Simulation summary

| Crystal | Symmetry | Case | Functional | Remark | Result |
|---|---|---|---|---|---|
| the gas-phase dissociative electron attachment e⁻ + MoCl5(thf) → MoCl5⁻ + THF | - | thf: tetrahydrofuran | r2SCAN-D4//ωB97X-D3(BJ) | not checked against measurements | thermochemical threshold E_th(0 K) -3.01 eV |
| bare (100) face of Si₀.₅Ge₀.₅ reconstructed into a p(2×2) pattern of tilted dimers | - | recoil ejection of Si from the surface, kick along the outward normal to the Si atom, which has 3 Si-Ge and 1 Si-Si bonds to the surface and lies 1.55 Å below the highest atom, 1.22 nm² cell at 0 K | HSE06 on r2SCAN geometries | not checked against measurements | energy cost of removing a neutral silicon atom with all atomic positions fixed 7.60 eV |
| reaction MoCp2Cl2* → MoCpCl2* + (Cp)* on Mo(110) precovered with 1.7 (Cp) per nm² | - | A = 1.75 nm² | optB88-vdW//rev-vdW-DF2 | the same calculation in rev-vdW-DF2 missed its lab check on clean surfaces' barriers; the path may rise further; any barrier to entering the layer is left out; only an estimate, as no saddle converged | transition-state energy referenced to the vapour-phase reactant -1.93 eV |
| amorphous In-Ga-Zn oxide (In:Ga:Zn = 2:1:2) | - | O atom (bonded to 1 In and 3 Zn; 3.92 Å from the defect) at interstitial H (charge -1; as a hydroxyl; nearest metals Zn at 2.4 Å, In at 2.5 Å, Zn at 2.6 Å, Zn at 3.0 Å and In at 3.0 Å) | HSE06 on r2SCAN geometries | such values missed their lab check; a learned potential made the glass; it may ionize in a larger cell; metals trap two of the electrons, and in HSE06 such forms are almost never as stable as charge +1; includes a lasting rearrangement of the glass | electric quadrupole coupling constant C_Q of the O-17 nucleus -1.17 MHz |
| ScF3(100) at its fivefold site | - | ligand transfer F* + SOCl2 → Cl* + SOFCl, which hands Cl to a top Sc atom (originally bonded to 5 F), 1.62 nm² cell | ωB97M-V//r2SCAN+rVV10 | not checked against measurements | reactant adsorption energy before reaction (negative means binding) -1.31 eV; reaction energy at infinite separation of both reactants and products -0.17 eV; energy of the adsorbed product state with respect to the separated reactants -0.87 eV; product desorption energy 0.69 eV |
| monoclinic ZrO₂ | P2₁/c, #14 | Mn substitutional on Zr, charge +1, spin 2, about C1 symmetry, nucleus: O with 1 Mn at 1.89 Å and 3 Zr at 2.19 to 2.32 Å, 1.89 Å from the atom with the most spin | r2SCAN on HSE06 geometries | - | ¹⁷O quadrupole coupling constant -4.32 MHz; spin density integrated over the atom's Voronoi cell 0.002 electrons |
| intermediate of the gas-phase ligand exchange Ni(tmeda)Cl2 + AlI3 → Ni(tmeda)ClI + AlClI2 | - | triplet, with both the old and the new bonds; tmeda: tetramethylethylenediamine | PBE0-D3(BJ)//ωB97X-D3(BJ) | not checked against measurements | relative enthalpy ΔH at 298 K (isolated reactants taken as zero) -137.9 kJ mol⁻¹ |
| clean Ru(0001) | - | C atom (bonded to 3 H and C, and to Ru of the surface) of intact adsorbed Hf(MeCp)2Me(OMe), θ = 0.63 nm⁻² | r2SCAN ΔSCF on r2SCAN+rVV10 geometries | not checked against measurements; partly dissociated, with a bond stretched by over 18%; at best metastable, as a reacted form is lower | core-level C 1s binding-energy shift (relative to C bonded to 3 H and C in gaseous Hf(MeCp)2Me(OMe), 1.50 Å from its heavy neighbour, after adding the adsorbate-free surface's work function) -1.09 eV; initial-state part of the C 1s shift (relative to C bonded to 3 H and C in gaseous Hf(MeCp)2Me(OMe), 1.50 Å from its heavy neighbour, after adding the adsorbate-free surface's work function) 1.67 eV; final-state (screening) part of the C 1s shift (relative to C bonded to 3 H and C in gaseous Hf(MeCp)2Me(OMe), 1.50 Å from its heavy neighbour, after adding the adsorbate-free surface's work function) -2.76 eV |
| protonolysis reaction Al(CH₃)Cl₂(g) + HCl(g) → AlCl₃(g) + CH₄(g) | - | - | ωB97X-D3(BJ) | - | change in entropy from reactants to products at 298 K and 1 bar -23.9 J/(mol K); vibrational zero-point term in Δ_rH 10.2 kJ mol⁻¹ |
| amorphous 4:1:1 indium-gallium-zinc oxide | - | O atom (bonded to 4 In; 3.30 Å from the defect) at an O vacancy holding two H (charge +2; as one H on metal and a hydroxyl; the missing O was bonded to 4 In; nearest metals In at 2.1 Å, In at 2.3 Å, In at 2.5 Å, In at 2.6 Å and Ga at 3.3 Å) | LAK on r2SCAN geometries | such values missed their lab check; a learned potential made the glass | electric quadrupole coupling constant C_Q of the O-17 nucleus 2.76 MHz |
| amorphous 10:1:1 indium-gallium-zinc oxide | - | O atom (bonded to 3 In; to 2 In and 1 Ga without the defect; 3.82 Å from the defect) at interstitial H (charge +1; as a hydroxyl; nearest metals In at 2.5 Å, In at 2.6 Å, In at 2.6 Å, In at 2.8 Å and In at 3.1 Å) | LAK on r2SCAN geometries | such values missed their lab check; a learned potential made the glass; includes a lasting rearrangement of the glass | electric quadrupole coupling constant C_Q of the O-17 nucleus -4.84 MHz |
| gaseous ZnMe(SH) | - | name: methyl(sulfanyl)zinc | binary-encounter-Bethe (BEB) theory on G0W0 levels//ωB97X-D3(BJ) | not checked against measurements | total ionization cross section at an incident electron energy of 70 eV 10.5 Å²; total ionization cross section at an incident electron energy of 100 eV 10.2 Å²; total ionization cross section at an incident electron energy of 200 eV 8.29 Å²; total ionization cross section at an incident electron energy of 500 eV 5.14 Å²; total ionization cross section at an incident electron energy of 1000 eV 3.23 Å² |
| Mg at the Σ5 (310)[001] symmetric tilt grain boundary in fcc Al | - | Al-site substitution, solute areal density 0.99 nm⁻² | r2SCAN + Landauer transport | this method missed its lab check on pure metals' clean boundaries; may not be converged | segregation-induced change in GB specific resistance 0.029 fΩ m²; area-normalized resistance 0.374 fΩ m²; ⟨R⟩, average electron reflection probability 35.0 %; Landauer–Büttiker conductance per unit area 0.9343 ×10¹⁵ S/m² |
| ordered Hf₀.₅Zr₀.₅O₂ | Pc, #7 | Al substitutional on Zr neighboring an Y substitutional on Hf, polar orthorhombic phase, Hf and Zr in alternate (001) planes, charge -1, spin 1/2, about C1 symmetry, nucleus: Zr with 7 O at 2.02 to 2.40 Å, 2.4 Å from the atom with the most spin | HSE06 | this charge is never the stable one; the isotropic part is numerically unsure by about 3 MHz; the isotropic part lacks core polarization | ⁹¹Zr hyperfine interaction tensor eigenvalue closest to zero 6.44 MHz; A(⁹¹Zr) principal value (middle in magnitude) 6.94 MHz; ⁹¹Zr principal hyperfine coupling constant of largest magnitude 7.34 MHz |
| SiHCl₂ on the Si-terminated CoSi₂(111) surface bearing 0.7 1,4-diisopropyl-1,4-diazabutadiene ligands per nm² | - | 1.49 nm² cell, iPr-dad: 1,4-diisopropyl-1,4-diazabutadiene | rev-vdW-DF2 | this method missed its lab check on clean surfaces; the clean surface's cell may differ in width | change in E_ads with respect to the pristine surface (positive = less strongly bound) -0.23 eV |
| a Mo vacancy near the interface of amorphous SiO2 on monolayer MoS2 | - | 3.1 Å into the monolayer MoS2 from interface 2, at a site bonded to 6 S, Fermi level at the VBM of monolayer MoS2, against bcc Mo | HSE06+D3(BJ) | one site in one model; a hybrid's energy for a metal is a doubtful reference; not checked against measurements | defect formation energy in charge state -2 10.16 eV |